First-principles data

SnPbSeTe (space group P4/nmm) / PBEsol / V/N: 29.7 Å³ per atom